Calculated properties

hydroxylated monoclinic ZrO2 (-111) with a bridging OH coverage of 4.5 per nm², ordered monolayer of the silanetriol C18H40O3Si (O-H* + R-Si(OH)3 → O-Si(OH)2R* + H2O, R = octadecyl), grafting density 2.25 molecules/nm², 1 per simulation cell; rev-vdW-DF2 (remark: this kind of calculation missed its lab check; such changes were mostly too negative; the silanes aren't cross-linked; protons moved, so the layer isn't quite the equation's product; includes a rearrangement of the surface); coating-induced vacuum level shift without band bending -0.65 eV
bare CoSi2(111), ending in a Si-Co-Si trilayer, ordered monolayer of the carboxylic acid C5H10O2 (R-COOH → RCOO* + ½ H2, R = butyl), grafting density 5.47 molecules/nm², 2 per simulation cell; BEEF-vdW on rev-vdW-DF2 geometries (remark: this kind of calculation missed its lab check; such changes were mostly too negative; includes a rearrangement of the surface); work function change upon coating -3.02 eV
bare Cu(111), ordered monolayer of the phosphonic acid C10H6F17O3P (R-PO(OH)2 → RPO3H* + ½ H2, R = 1H,1H,2H,2H-perfluorodecyl), 2.6 molecules per nm², 1 per cell; rev-vdW-DF2 (remark: this kind of calculation missed its lab check; such changes were mostly too negative); work function change upon coating -0.18 eV
bare TiN(100), ordered monolayer of the carboxylic acid C12H25NO2 (R-COOH → RCOO* + ½ H2, R = 11-aminoundecyl), 3.2 molecules per nm², 2 per cell; BEEF-vdW on rev-vdW-DF2 geometries (remark: this kind of calculation missed its lab check; such changes were mostly too negative); work function change upon coating 0.44 eV
bare tetragonal SrTiO3(001), TiO2-ended, ordered monolayer of the carboxylic acid C19H38O2 (R-COOH → RCOO* + H*, R = octadecyl, H* on a surface anion), grafting density 4.95 molecules/nm², 3 per simulation cell; optB88-vdW on rev-vdW-DF2 geometries (remark: this kind of calculation missed its lab check; such changes were mostly too negative); coating-induced vacuum level shift without band bending -0.77 eV
(111) face of bare silver, ordered monolayer of the alkyne C10H18 (R-C≡CH → RCC* + ½ H2, R = octyl), grafting density 3.97 molecules/nm², 2 per simulation cell; optB88-vdW on rev-vdW-DF2 geometries (remark: this kind of calculation missed its lab check; such changes were mostly too negative; noisy by about 0.05 eV); work function change upon coating -1.35 eV
pristine (100) face of MgO, ordered monolayer of the phosphonic acid C6H7O3P (R-PO(OH)2 → RPO3H* + H*, R = phenyl, H* on a surface anion), grafting density 4.55 molecules/nm², 2 per simulation cell; rev-vdW-DF2 (remark: this kind of calculation missed its lab check; such changes were mostly too negative; protons moved, so the layer isn't quite the equation's product; the molecules pull a cation off the surface, and may etch it); coating-induced vacuum level shift without band bending -0.83 eV
bare Ta(110), ordered monolayer of the carboxylic acid C12H24O3 (R-COOH → RCOO* + ½ H2, R = 11-hydroxyundecyl), 5.21 molecules per nm², 2 per cell; r2SCAN+rVV10 on rev-vdW-DF2 geometries (remark: this kind of calculation missed its lab check; such changes were mostly too negative; a carboxylate has bent over, and binds through its carbon too); work function change upon coating -0.92 eV